Computed values

We ran r2SCAN on HSE06 geometries on Os at the Ti position in antiferrodistortive strontium titanate (charge +1, spin 3/2, about C1 symmetry, nucleus: Ti with 6 O at 1.87 to 2.04 Å, 3.93 Å from the atom with the most spin, mean of 3 alike) (remark: hardly checked against measurements for such a metal; some of the distortion may be the host's own; in a test radical the isotropic part was over 25% off the all-electron value) and found that its A_iso(⁴⁷Ti) is 0.67 MHz and its ⁴⁷Ti anisotropic hyperfine coupling b (A∥ = a + 2b) is -0.08 MHz.